* PdNiAgIn$_{2}$ [P3m1], Au on the Pd site (next to 6 Ag, 2 In and 3 Ni), 1 in 6: r²SCAN lattice constant a 4.432 Å, lattice constant c 10.86 Å, mean distance from the doped site to its 11 nearest neighbours 2.850 Å, change in volume per atom 0.673 %
* Mg2Pd4Sn3, (001) film, about 9 Å thick ({0001} on the underlying hexagonal axes), with Ga for the outermost Sn: optB88-vdW density of states within about 0.2 eV of the Fermi level 0.466 states/eV per atom
* Li$_{2}$NiO$_{2}$, (0001)-oriented film, about 10 Å thick: PBEsol+SOC largest spin moment on one atom 1.490 μB, largest orbital moment on one atom, in size 0.134 μB
* Bi3Sb3S4Te5 [P1], sheet, 1 layer: BEEF-vdW (remark: doubtful) electron affinity 4.5 eV
* Sc$_{6}$Sn$_{2}$O(111) surface [Fm$\bar{3}$m], 15.3 Å film: HSE06 work function 3.9 eV
* BaIr2BAs [I4mm], (100) surface, 6.0 Å film: HSE06 (remark: doubtful: it includes the strain energy of another functional's geometry) surface energy 1.4 J/m2
* Hf$_{3}$ZrSSe$_{7}$ [P3m1]: HSE06+D3(BJ) calculated widest gap near the Fermi level 1.010 eV, calculated gap between filled and empty levels 1.010 eV
* Rb2ZnPo2 [Ibam], Ga substituting for Zn, 1 in 6: HSE06 (remark: doubtful: it includes the strain energy of another functional's geometry) substitution energy 0.9 eV
* YTaO$_{4}$ [I4$_{1}$md]: r²SCAN mean electron mass 1.04 m_e
* HfTa$_{4}$Sb$_{4}$ [I4/m]: PET-MAD-S 1.6 (machine-learned potential) elastic constant C44 71.31 GPa, highest zone-centre vibration of the computed cell 209.2 cm⁻¹, energy of mixing from Hf5Sb4 and Ta5Sb4 in the I4/m structure 45.08 meV/atom, Poisson's ratio (Hill average) 0.282, longitudinal speed of sound in a polycrystal 4.071 km/s, transverse speed of sound in a polycrystal 2.243 km/s
* Sc$_{5}$Ru$_{4}$Rh(101) surface [P4/mmm], 9.3 Å film: PBEsol density of states within about 0.2 eV of the Fermi level 0.915 states/eV per atom
* Zr4AlC3 [P63/mmc], neutral Zr interstitial, 48-atom cell: OFR2 density of states within about 0.4 eV of the Fermi level 0.250 states/eV per atom